- regular As-As bond with added F near the interface of Al2O3 on As-terminated In0.5Ga0.5As(001), 1.2 Å into the In0.5Ga0.5As from interface 1, the upper As-terminated (001) face of In0.5Ga0.5As against Al2O3: hybrid DFT (HSE06) (remark: one site in one model; shallow levels aren't counted; the passivant doesn't stay bonded at the defect; includes a wider rearrangement of the stack) q (E_VBM ≤ EF ≤ E_CBM, In0.5Ga0.5As) -1 e